Computed values

Compound & Case & Theory & Spin density integrated over the atom's Voronoi cell [electrons] \\
\hline
Si-I & interstitial H atom neighboring an interstitial C atom, charge 0, spin 1/2, about C1 symmetry, nucleus: C with 1 H at 1.10 Å and 3 Si at 1.84 to 1.91 Å, part of the defect, 1.84 Å from the atom with the most spin & r²SCAN on HSE06 geometries & 0.018 \\